DFT results

BaNiScS₃ (barium nickel scandium sulfide) in P1̄ by DFT (r2SCAN) => bulk modulus K 62 GPa
intermetallic CaCuAu₁₁ in C2/m by DFT (r2SCAN) => EFG tensor eigenvalue Vzz for Ca 0.45 ×10²¹ V/m², η of the EFG at Ca 0.57, magnitude of CQ(Ca) 0.448 MHz, position of the highest-frequency peak in the calcium NQR spectrum 0.093 MHz, EFG tensor eigenvalue Vzz for Cu 2.81 ×10²¹ V/m², η of the EFG at Cu 0.90